Calculated properties

According to r2SCAN meta-GGA, the (11-20) surface of LaTlSSe (space group R3m) (10.7 Å film) has an ionization energy of 4.33 eV.